DFT results

According to GGA-PBE, the (0 0 1) surface of hübnerite (MnWO₄) (7.5 Å thick layer) has a maximum site-projected spin moment of 4.865 μ_B. At the GGA-PBE level, a freestanding sheet of CrCoS₂Br₂ shows a maximum site-projected spin moment of 2.623 μ_B and a mixing energy relative to isostructural CrSBr and CoSBr sheets of 33.83 meV per atom.